Formula  Symmetry  System  Method  Remark  Result
CsCl2  P-1  neutral Cl vacancy (1-fold site), 30-atom cell  HSE06  -  calculated gap between filled and empty levels 2.490 eV; net spin moment of the cell 1 μB; largest spin moment on one atom 0.414 μB
trigonal Cr3Nb2Ta2  P3m1  -  LDA  -  calculated band gap 0.00 eV
tetragonal Ag2KO4V(1 0 0)  I-42m  film thickness 8.7 Å  r²SCAN+D3(BJ)-ATM  -  ionization energy 5.45 eV
tetragonal B4GaP4Sb  I-4  neutral Ga on the Sb site, 40-atom host supercell, chemical potentials taken from the elemental phases  r²SCAN+D3(BJ)  -  formation energy 1.67 eV
trigonal MoNb2S8Zr  P3m1  neutral Mo on the S site (site 4 of 8), 36-site supercell  mBEEF  doubtful: a label or description may not fit the structure that was computed  density of states within about 0.4 eV of the Fermi level 0.330 states/eV per atom; spin polarisation near the Fermi level 19.75 %; net spin moment of the cell 1.638 μB; largest spin moment on one atom 2.102 μB
tetragonal PdPt2Zn4  I4/mmm  substitutional Cd on the Zn site, 1/16 substitution  PBEsol  -  substitution energy 0.48 eV
monoclinic BiGeTe3  C2/m  -  PET-OMat-S (machine-learned potential)  -  volume 32.5 Å³/atom
BaMg11Zn  C2/m  neutral Mg interstitial, 52-atom cell  optB88-vdW  -  density of states within about 0.4 eV of the Fermi level 0.383 states/eV per atom
hexagonal Mo3NiRu2(11-20)  P-6m2  film thickness 8.2 Å  HISS  -  work function 4.13 eV
double perovskite GeLa2MgO6  -  substitutional Cu on the Mg site, 1/4 substitution  HSE06  doubtful  calculated widest gap near the Fermi level 3.079 eV
tetragonal BaClH5O3  P4/nmm  substitutional Y on the Ba site, 1/4 substitution  r²SCAN+D3(BJ)  -  lattice constant a 4.463 Å; lattice constant c 11.21 Å; mean distance from the doped site to its 4 nearest neighbours 2.475 Å; change in volume per atom -2.491 %
orthorhombic MoO4Sr(1 0 0)  Cmcm  film thickness 11.4 Å  r2SCAN  -  ionization energy 7.71 eV